Compound  System  Method  Remark  Log10 of the Eyring rate per bond in s⁻¹ (80 °C, 1 mol/L of etchant)
wet-etch step in which H3PO4 in water breaks the Mo-O bond of the MoO3 cluster model MoO2(OH)-OMoO2OH  3 further explicit waters, etchant at 1 mol/L, a path on which the metal first binds the new group  r2SCAN-D4/SMD//B3LYP-D4  this method missed its lab check; the change with temperature is unreliable; the metal has fewer neighbors than in many solids, so may react far more easily than its film; the metal may hold too few waters; ωB97M-V's barriers on metals are below measured ones; forms with a further bridge, which can be much lower, were left out  8.2